Calculated properties

Within harmonic transition-state theory on r²SCAN+rVV10//rev-vdW-DF2, N2H4* → NH2NH* + H* on Mo(110) already carrying 8.0 × 10¹⁴ O adatoms/cm² (supercell area of 1.12 nm²) (remark: the same calculation in rev-vdW-DF2 missed its lab check on clean surfaces' barriers; the barrier may be too high, as the path starts above the reactants' lowest state; any barrier to entering the layer is left out) is found to have a log10 γ (reaction probability per gas-phase collision with the surface, no blocking by the layer, 300 °C) of 0.0.